Calculated properties

At the r2SCAN with semicore states level, an O atom (bonded to 1 In and 2 Ga at 1.86 to 2.15 Å) in InGaZnO4 with an amorphous structure (pristine structure from quench run 3) (remark: such values missed their lab check; a learned potential made the glass; the sign means little, as η is near 1) shows a ¹⁷O quadrupolar coupling constant C_Q of -4.14 MHz.